α-cristobalite SiO2(101) with a single-silanol surface concentration of 4.9 × 10¹⁴ cm⁻², reaction O-Al(acac)2* + H2O + H2O → O-Al(OH)(acac)* + Hacac + H2O (co-reactant's ligand exchange; following O-H* + Al(acac)3 → O-Al(acac)2* + Hacac; the grafted Al is bonded to one O of the surface), periodic cell with a 1.63 nm² cross section | RPBE//r2SCAN+rVV10 (remark: not checked against measurements) | binding energy of both co-adsorbed molecules before reaction, negative if bound 0.01 eV | net energy change from isolated reactants to isolated products 0.24 eV | reaction energy at the best site found, after byproduct desorption and relative to the separated reactants -0.10 eV | energy of the adsorbed products relative to the separated reactants, prior to desorption 0.89 eV | ΔE_des of both gas products -0.64 eV